Q: What does r²SCAN give for a Sn₂Ag₂Ba(101) slab in I4/mmm (top layer half a layer of Ba, then Ag)?
A: The E_surf is 0.7 J/m2.

Q: What does r²SCAN give for an Ir₃Co(111) slab in C2/m (top layer Ir3Co, then Ir3Co)?
A: The E_surf is 2.4 J/m2.

Q: What does r²SCAN give for an Al₅Co₂(10-10) slab in P6₃/mmc (top layer half a layer of Al, then Al)?
A: The E_surf is 1.8 J/m2.

Task: estimate the r²SCAN result for the (110) surface of AgGaCr4S8 in F-43m (ending in S (out of CrS) over Cr (out of CrS), S, AgGaCr2S4, S and CrS).
Answer: E_surf 0.9 J/m2

Q: What does r²SCAN give for a Sc₄SiS₂(001) slab in Cmcm (top layer half a layer of Sc, then S, Sc and ScSi)?
A: The E_surf is 1.2 J/m2.

Task: estimate the r²SCAN result for an AlPd₂Y(10-11) slab in P6₃/mmc (top layer half a layer of Al, then Y).
Answer: E_surf 1.6 J/m2

Q: What does r2SCAN+rVV10 give for an Y₆AsP₂Te₃(001) slab in C2/m (top layer half a layer of Te, then 3 Y)?
A: The E_surf is 1.2 J/m2.

Task: estimate the r²SCAN result for a VCu₃Te₃Se(11-20) slab in R3m (top layer half a layer of Cu₂Te₂, then CuVTeSe).
Answer: E_surf 0.6 J/m2

Task: estimate the r2SCAN+U result for a Mn₂O₄B(10-1) slab in P2₁/c (top layer O (out of Mn₂O₃B), then Mn₂O₂B (out of Mn₂O₃B) and O).
Answer: E_surf 0.8 J/m2

Task: estimate the r²SCAN result for a Ru₂CaGe₂(001) slab in I4/mmm (top layer half a layer of Ca, then Ge).
Answer: E_surf 1.1 J/m2

Q: What does r²SCAN give for a 6H-IrSrO₃(010) slab in C2/c (top layer half a layer of SrIrO, then 2 O)?
A: The E_surf is 1.1 J/m2.

Task: estimate the r²SCAN result for the (0001) surface of Y5Si3 in P63/mcm (ending in half a plane of Y over Y3Si3).
Answer: E_surf 1.2 J/m2

Q: What does r2SCAN+rVV10 give for the (10-1) surface of KNdGeS4 in P21 (ending in Nd over S)?
A: The E_surf is 0.5 J/m2.

Task: estimate the r²SCAN result for a CoFe₇(010) slab in C2/m (top layer CoFe7, then CoFe7).
Answer: E_surf 2.6 J/m2

Q: What does r²SCAN give for a KH₂PO₂(110) slab in C2/c (top layer H, then HPO)?
A: The E_surf is 0.1 J/m2.

Task: estimate the r²SCAN result for an InPt₂Sr₂(11-1) slab in C2/c (top layer In, then Sr).
Answer: E_surf 0.8 J/m2